r2SCAN with HSE06 band edges gives N on O's site in SrLaInO4 (Pca21) (site 4a at 0.03 0.95 0.69, in the growth that favours it most) (remark: further charges may be stable) a formation energy at the VBM for charge state +3 of 0.08 eV, a formation energy at the VBM for charge state +1 of 2.02 eV, a formation energy at the VBM for charge state 0 of 2.91 eV and a formation energy at the VBM for charge state -1 of 4.71 eV.